Crystal & Symmetry & Functional & Volume [Å³ per atom] \\
\hline
Sr$_{2}$AlRuO$_{6}$ & Fm-3m, cubic & r2SCAN+rVV10 & 11.3 \\